ZrNb5N6 (R32) ((10-10)-plane biaxial strain: +3%) was studied in DFT-PBEsol (remark: doubtful: the average over energy may be far from the value at the Fermi level itself, and can even change the other way), where its density of states within about 0.4 eV of the Fermi level equals 0.288 states/eV per atom. Within r²SCAN+rVV10, Hf3Ti5Si8 (Pmm2) (external pressure of 20 GPa) is found to have a density of states within about 0.4 eV of the Fermi level of 0.431 states/eV per atom. Within DFT-r2SCAN, Ta2NbP3 (Pmc2_1) is found to have a density of states within about 0.4 eV of the Fermi level of 0.419 states/eV per atom. Within DFT-r2SCAN, RuCoPt2Si8 (P2/m) is found to have a density of states within about 0.4 eV of the Fermi level of 0.250 states/eV per atom. Within DFT-PBEsol, AuCuSn2 (P-3m1) (under biaxial strain of +3% in the (0001) plane, other dimensions fixed) is found to have a density of states within about 0.4 eV of the Fermi level of 0.356 states/eV per atom, an energy relative to the unstrained cell of 20.78 meV/atom and a mean in-plane stress, positive in tension of 5.256 GPa. pentlandite Co9S8 (-2% [001] uniaxial strain) was studied in DFT (LDA), where its density of states within about 0.4 eV of the Fermi level equals 0.375 states/eV per atom, its energy relative to the unstrained cell equals 3.966 meV/atom and its uniaxial stress, positive in tension equals -5.056 GPa. Within rev-vdW-DF2, Ge2SbGaTe5 (P3m1) (40% unlike-species pairs, P3m1 ordering) is found to have a density of states within about 0.4 eV of the Fermi level of 0.351 states/eV per atom and an energy relative to the P3m1 order with 20% unlike pairs of 2.100 meV/atom. Co6Pd (P-3m1) ((0001)-plane biaxial strain: -1.5%) was studied in DFT-PBEsol (remark: doubtful), where its density of states within about 0.4 eV of the Fermi level equals 0.950 states/eV per atom and its spin polarisation near the Fermi level equals -49.83 %. SnFeGe (Ima2) (ferromagnetic (110) sheets with alternating magnetization) was studied in DFT-r2SCAN, where its density of states within about 0.4 eV of the Fermi level equals 0.598 states/eV per atom and its largest spin moment on one atom equals 2.345 μB. HfTiV2O8 (C222) (same cell size and shape as HfTiZr2O8) was studied in DFT-r2SCAN (remark: doubtful), where its density of states within about 0.4 eV of the Fermi level equals 0.443 states/eV per atom and its spin polarisation near the Fermi level equals 99.99 %. Within DFT-r2SCAN, YScTa2Ga4As4 (C222) is found to have a density of states within about 0.4 eV of the Fermi level of 0.389 states/eV per atom. Within PBE+D3(BJ), lautite (CuAsS) ((010)-plane biaxial strain: +1%) is found to have a density of states within about 0.4 eV of the Fermi level of 0.085 states/eV per atom. Within SCAN, K3NaAu8 (P3m1) is found to have a density of states within about 0.4 eV of the Fermi level of 0.233 states/eV per atom. Within DFT-PBE, KAg3Se2 (C2/m) (remark: doubtful) is found to have a density of states within about 0.4 eV of the Fermi level of 0.049 states/eV per atom. Hf2Zr3VN6 (C2) (+3% uniaxial strain along [010], other dimensions held) was studied in DFT-PBEsol, where its density of states within about 0.4 eV of the Fermi level equals 0.383 states/eV per atom, its energy relative to the unstrained cell equals 13.16 meV/atom and its uniaxial stress, positive in tension equals 12.18 GPa. Within DFT-PBEsol, Au3Ag4In5 (Cm) ((010)-plane biaxial strain: -2.25%) is found to have a density of states within about 0.4 eV of the Fermi level of 0.281 states/eV per atom and a mean in-plane stress, positive in tension of -3.561 GPa. NbWTi2O8 (Cm) (under biaxial strain of +1% in the (001) plane, other dimensions fixed) was studied in WC, where its density of states within about 0.4 eV of the Fermi level equals 0.222 states/eV per atom. hexagonal Laves phase CaMg2 was studied in DFT-PBEsol, where its density of states within about 0.4 eV of the Fermi level equals 0.680 states/eV per atom. Within DFT-r2SCAN, Ge8Si7C (Cm) (-2.4% [001] uniaxial strain) is found to have a density of states within about 0.4 eV of the Fermi level of 0.069 states/eV per atom. CoGa3 (P4_2/mnm) was studied in DFT-r2SCAN, where its density of states within about 0.4 eV of the Fermi level equals 0.359 states/eV per atom. Sn3CGe2 (Cm) was studied in SCAN, where its density of states within about 0.4 eV of the Fermi level equals 0.152 states/eV per atom. Within r²SCAN+rVV10, Ge4S6TeSe (Pm) (same cell size and shape as Sn4S6TeSe) is found to have a density of states within about 0.4 eV of the Fermi level of 0.218 states/eV per atom. Within DFT-PBEsol, Li3Ni3TeO8 (R-3m) (under biaxial strain of -2.4% in the (0001) plane, other dimensions fixed) is found to have a density of states within about 0.4 eV of the Fermi level of 0.236 states/eV per atom, a spin polarisation near the Fermi level of 81.78 %, a largest spin moment on one atom of 1.260 μB, an energy relative to the unstrained cell of 13.22 meV/atom and a mean in-plane stress, positive in tension of -8.799 GPa. Fe7O8 (R-3m) was studied in DFT-r2SCAN, where its density of states within about 0.4 eV of the Fermi level equals 0.606 states/eV per atom, its spin polarisation near the Fermi level equals -27.07 % and its largest spin moment on one atom equals 3.886 μB.